Simulation summary

Formula; System; Functional; Remark; Result
interstitial Ta in amorphous Pd80Si20; initially placed in the largest voids and relaxed, averaged over sites; r²SCAN; "this method missed its lab check; a learned potential made the glass; other atoms move most in some hops; single hops understate the barrier to diffusion"; minimum single-hop barrier 0.98 eV
a-SiO2 with 4.1 OH/nm²; "reaction O-H* + O-VOCl2* → (O)2VOCl* + HCl (later ligand exchange; following O-H* + VOCl3 → O-VOCl2* + HCl; the grafted V is bonded to one O of the surface), cell cross-section 1.45 nm² parallel to the surface"; ωB97M-V//r2SCAN+rVV10; "not checked against measurements; one patch of a glass that a learned potential made"; "ΔE_rxn (separated products) 0.57 eV; reaction energy with products still adsorbed 0.34 eV; desorption energy of the volatile product 0.23 eV"
zinc blende indium monophosphide; interstitial carbon, uncharged, 2 unpaired e⁻; r2SCAN + T-matrix; "not checked against measurements; leaves out scattering by the defect's spin or reorientation; rough, as an atom is too loosely held to be harmonic"; lowest resonant phonon-scattering frequency, sharp or broad, from the scattering phase shifts 1.4 THz
aqueous oxidation of the Si-H bond of Si(CH3)3-H (a cluster model of hydrogen-rich SiC or SiCO) by HO2⁻; 1 M etchant, +3 explicit H2O, multi-step oxidation; DLPNO-CCSD(T)/CBS//B3LYP-D4 plus ωB97M-V/SMD solvation; this method missed its lab check; ΔG of the product complex vs. separated reactants (25 °C) -437.7 kJ mol⁻¹
elementary step HCl* → Cl* + H* on the (110) surface of IrAl terminated by both Al and Ir, pre-covered with 7.8 Cl per nm²; 1.02 nm² of surface per periodic cell; r2SCAN+rVV10//rev-vdW-DF2; "the same calculation in rev-vdW-DF2 missed its lab check on clean surfaces' barriers; the layer rearranges into a higher form than its reference, and a lower one may exist; the barrier may be too high, as the path starts above the reactants' lowest state"; reverse barrier height, Eb,rev, from products at infinite separation on the surface 0.97 eV
β-Si3N4(10-10) with NH2 and NH coverages of 4.5 and 4.5 nm⁻²; recoil ejection of N from the surface, one trajectory with 17.59 eV imparted along the outward normal to N lying 2.70 Å below the uppermost atom and held to the surface by 3 N-Si bonds, 1.32 nm² surface cell at 0 K; r2SCAN molecular dynamics; -; "increase in potential energy at t = 47.71 fs 13.17 eV; increase in potential energy at t = 59.71 fs 13.80 eV; increase in potential energy at t = 71.71 fs 14.17 eV"
amorphous oxide of Ga and Zn in the atomic ratio 5:1; "O atom (neighbours Ga at 1.81 Å (which has 4 O), Ga at 1.83 Å (4 O), Zn at 2.08 Å (5 O); 2.68 Å from the defect) at an O vacancy (charge 0; the missing O was bonded to 3 Ga; nearest metals Ga at 1.6 Å, Ga at 1.7 Å, Ga at 2.3 Å, Ga at 3.2 Å and Ga at 3.3 Å)"; r2SCAN with half a core hole; "such values missed their lab check; a learned potential made the glass; includes a lasting rearrangement of the glass"; "O K-edge XANES onset shift (same atom, with defect minus without) -0.69 eV; shift in the center of gravity of the O K-edge absorption relative to the same atom without the defect 0.18 eV"
bare Co(0001); Zr atom (bonded to 4 Cl, and to 3 Co of the surface) of intact adsorbed ZrCl4, coverage 1.19 per nm²; RPBE ΔSCF on r2SCAN+rVV10 geometries; "its lab check passed, but had no case like this; its calibration, in a metal, may not carry over; about the mean of a spin-split line; less sure for a transition metal in a compound"; binding energy of the Zr 3d5/2 photoemission line (zero at the Fermi level, calibrated using one measured line) 180.11 eV